Simulation summary

| Formula | System | Method | Remark | Ionization potential [eV] |
|---|---|---|---|---|
| ordered SnS0.5Se0.5 | atomically thin sheet, using the Ge2SSe cell parameters | PBEsol | - | 4.2 |
| Al2InGaTeSe3 | sheet | LDA | doubtful | 6.0 |
| hafnium tin sulfide Hf3SnS8 | atomically thin sheet | HSEsol | - | 7.2 |
| PtTe2 | sheet | PBE | - | 4.8 |